Computed values

Task: estimate the collision-limit rate theory on ωB97M-V//ωB97X-D3(BJ) result for the gas-phase protolysis TaH3F2 + H2 → TaH4F + HF (remark: this method missed its lab check on rates; no saddle was found, and the real rate may be far lower).
Answer: log10 of an upper bound on the rate constant in cm³ molecule⁻¹ s⁻¹ (100 °C, high-pressure limit) -38.0, log10 of an upper bound on the rate constant in cm³ molecule⁻¹ s⁻¹ (200 °C, high-pressure limit) -31.5, log10 of an upper bound on the rate constant in cm³ molecule⁻¹ s⁻¹ (300 °C, high-pressure limit) -27.3 and log10 of an upper bound on the rate constant in cm³ molecule⁻¹ s⁻¹ (400 °C, high-pressure limit) -24.3

Q: What does collision-limit rate theory on ωB97M-V//ωB97X-D3(BJ) give for the ligand-exchange pathway from Hf(CH3)2I2 + Al(CH3)3 to Hf(CH3)3I + Al(CH3)2I in the gas phase (remark: not checked against measurements; no saddle was found, and the real rate may be far lower)?
A: The log10 of an upper bound on the rate constant in cm³ molecule⁻¹ s⁻¹ (100 °C, high-pressure limit) is -12.7, the log10 of an upper bound on the rate constant in cm³ molecule⁻¹ s⁻¹ (200 °C, high-pressure limit) is -11.8, the log10 of an upper bound on the rate constant in cm³ molecule⁻¹ s⁻¹ (300 °C, high-pressure limit) is -11.3 and the log10 of an upper bound on the rate constant in cm³ molecule⁻¹ s⁻¹ (400 °C, high-pressure limit) is -10.9.

Task: estimate the collision-limit rate theory on PW6B95-D3(BJ)//ωB97X-D3(BJ) result for the gas-phase protolysis Sc(NH2)Br2 + NH3 → Sc(NH2)2Br + HBr (remark: the same calculation in ωB97M-V missed its lab check on rates; no saddle was found, and the real rate may be far lower; the pair may be trapped as a complex).
Answer: log10 of an upper bound on the rate constant in cm³ molecule⁻¹ s⁻¹ (100 °C, high-pressure limit) -24.8, log10 of an upper bound on the rate constant in cm³ molecule⁻¹ s⁻¹ (200 °C, high-pressure limit) -21.4, log10 of an upper bound on the rate constant in cm³ molecule⁻¹ s⁻¹ (300 °C, high-pressure limit) -19.2 and log10 of an upper bound on the rate constant in cm³ molecule⁻¹ s⁻¹ (400 °C, high-pressure limit) -17.6

Task: estimate the collision-limit rate theory on PBE0-D3(BJ)//ωB97X-D3(BJ) result for the ligand-exchange pathway from Hf(C2H5)2F2 + Zn(C2H5)2 to Hf(C2H5)3F + Zn(C2H5)F in the gas phase (remark: not checked against measurements; no saddle was found, and the real rate may be far lower; one step's saddle wasn't found in DFT).
Answer: log10 of an upper bound on the rate constant in cm³ molecule⁻¹ s⁻¹ (100 °C, high-pressure limit) -27.0, log10 of an upper bound on the rate constant in cm³ molecule⁻¹ s⁻¹ (200 °C, high-pressure limit) -23.4, log10 of an upper bound on the rate constant in cm³ molecule⁻¹ s⁻¹ (300 °C, high-pressure limit) -21.0 and log10 of an upper bound on the rate constant in cm³ molecule⁻¹ s⁻¹ (400 °C, high-pressure limit) -19.3

Task: estimate the collision-limit rate theory on r2SCAN-D4//ωB97X-D3(BJ) result for the gas-phase protolysis GaF3 + (CH3)3CNH2 → Ga((CH3)3CNH)F2 + HF (remark: the same calculation in ωB97M-V missed its lab check on rates; no saddle was found, and the real rate may be far lower; the pair may be trapped as a complex).
Answer: log10 of an upper bound on the rate constant in cm³ molecule⁻¹ s⁻¹ (100 °C, high-pressure limit) -12.9, log10 of an upper bound on the rate constant in cm³ molecule⁻¹ s⁻¹ (200 °C, high-pressure limit) -12.3, log10 of an upper bound on the rate constant in cm³ molecule⁻¹ s⁻¹ (300 °C, high-pressure limit) -11.9 and log10 of an upper bound on the rate constant in cm³ molecule⁻¹ s⁻¹ (400 °C, high-pressure limit) -11.6

Task: estimate the collision-limit rate theory on PW6B95-D3(BJ)//ωB97X-D3(BJ) result for the homogeneous gas reaction Ta(CH3)3Cl2 + SiF2 → Ta(SiClF2)(CH3)3Cl (bond insertion) (remark: the same calculation in ωB97M-V missed its lab check on rates; no saddle was found, and the real rate may be far lower; may be far slower at low pressure).
Answer: log10 of an upper bound on the rate constant in cm³ molecule⁻¹ s⁻¹ (100 °C, high-pressure limit) -9.5, log10 of an upper bound on the rate constant in cm³ molecule⁻¹ s⁻¹ (200 °C, high-pressure limit) -9.5, log10 of an upper bound on the rate constant in cm³ molecule⁻¹ s⁻¹ (300 °C, high-pressure limit) -9.4 and log10 of an upper bound on the rate constant in cm³ molecule⁻¹ s⁻¹ (400 °C, high-pressure limit) -9.5

Task: estimate the collision-limit rate theory on PW6B95-D3(BJ)//ωB97X-D3(BJ) result for the ligand-exchange pathway from ScHBr2 + SiH4 to ScH2Br + SiH3Br in the gas phase (remark: not checked against measurements; no saddle was found, and the real rate may be far lower).
Answer: log10 of an upper bound on the rate constant in cm³ molecule⁻¹ s⁻¹ (100 °C, high-pressure limit) -29.4, log10 of an upper bound on the rate constant in cm³ molecule⁻¹ s⁻¹ (200 °C, high-pressure limit) -24.9, log10 of an upper bound on the rate constant in cm³ molecule⁻¹ s⁻¹ (300 °C, high-pressure limit) -22.0 and log10 of an upper bound on the rate constant in cm³ molecule⁻¹ s⁻¹ (400 °C, high-pressure limit) -19.9

Q: What does collision-limit rate theory on PBE0-D3(BJ)//ωB97X-D3(BJ) give for the gas-phase protolysis Ni(tmeda)Cl2 + (CH3)2NNH2 → Ni(CH3N(CH3)NH)(tmeda)Cl + HCl (tmeda: tetramethylethylenediamine) (remark: the same calculation in ωB97M-V missed its lab check on rates; no saddle was found, and the real rate may be far lower; a ground state's spin is unsure)?
A: The log10 of an upper bound on the rate constant in cm³ molecule⁻¹ s⁻¹ (100 °C, high-pressure limit) is -29.5, the log10 of an upper bound on the rate constant in cm³ molecule⁻¹ s⁻¹ (200 °C, high-pressure limit) is -25.6, the log10 of an upper bound on the rate constant in cm³ molecule⁻¹ s⁻¹ (300 °C, high-pressure limit) is -23.1 and the log10 of an upper bound on the rate constant in cm³ molecule⁻¹ s⁻¹ (400 °C, high-pressure limit) is -21.3.